crystal	space group	theory	remark	net magnetization [μ_B/atom]
Ba3HfO5	C2/m, #12	DFT (r2SCAN)	-	0.00
Ca4HfAs4	Cc, #9	DFT (r2SCAN)	-	0.00
Sc2MnAlBi	P4/nmm, #129	r2SCAN+rVV10	-	0.00
Y2CrC2	Pnma, #62	DFT (r2SCAN)	the magnetic order is undecided	0.00
epsilon-iron oxyhydroxide	-	r2SCAN+U	-	0.00
Hf2ZrWN6	Pmm2, #25	DFT (r2SCAN)	-	0.00
CoIr7	Fm-3m, #225	DFT (r2SCAN)	the magnetic order is undecided	0.42
HfNbMn3Ge	P63mc, #186	DFT (r2SCAN)	-	0.00
Ca3N2 (calcium nitride)	Pnma, #62	DFT (r2SCAN)	-	0.00
ZrFe3Si2	P6/mmm, #191	DFT (r2SCAN)	-	0.00
Mn2GaN	P63/mmc	DFT (r2SCAN)	-	0.00
Mn2InCrS6	C2/c, #15	r2SCAN+rVV10	the magnetic order is undecided	1.10
ZrAsSe	Immm	r2SCAN+D4	-	0.00
BeGa2SiP4	I-4	r2SCAN+rVV10	-	0.00
CoRu2S6	P-3	r2SCAN+rVV10	the magnetic order is undecided	0.11
zinc-blende SrO	F-43m	r2SCAN+rVV10	-	0.00